transition-state theory on RPBE//r²SCAN+rVV10 predicts that the reaction H* + H* → H2(g) (recombinative desorption) at the two atoms of one dimer (Si-H and Si-H) on H-covered 3C-SiC(001)(2×1) (1.52 nm² surface cell) (remark: r2SCAN+rVV10 missed its lab check on barriers; a higher saddle may lie on the way; other bonds change too) has a log10 of the rate constant in s⁻¹ at 1100 °C of 1.8, a log10 of the rate constant in s⁻¹ at 1350 °C of 3.7 and a log10 of the rate constant in s⁻¹ at 1600 °C of 5.0.